Calculated properties

HfTi3C2 (P63/mmc), neutral Hf-on-Ti antisite (3-fold site), 48-atom cell
functional: DFT (PBEsol)
density of states N(E) averaged over approximately EF ± 0.4 eV: 0.610 states/eV per atom

rhombohedral LaHCl2 (R3m, no. 160), sheet, 1 layer
functional: PET-OMAD-S+D3(BJ) (machine-learned potential)
energy of cleavage: 0.3 J/m^2

TiNb10 (C2/m), (001) surface, 18.5 Å film
functional: hybrid DFT (HSE06)
E_vac − EF: 3.6 eV

trigonal VSiGe (P3212, no. 153)
functional: DFT (r2SCAN)
density: 6.245 g cm⁻³
mean NN distance: 2.527 Å
lattice parameter a: 4.656 Å
unit-cell parameter c: 6.445 Å
mean bond length at the Si site for 10-fold coordination: 2.624 Å
mean bond length at the Ge site for 10-fold coordination: 2.626 Å